Computed values

formula	method	VBM of Y2SiO5 relative to SrCaGe [eV]	CBM of Y2SiO5 relative to SrCaGe [eV]
Y2SiO5(11-1) (C2/c)/SrCaGe(001) (Pnma) heterojunction	r²SCAN+rVV10 with HSE06 band edges	-5.26	0.446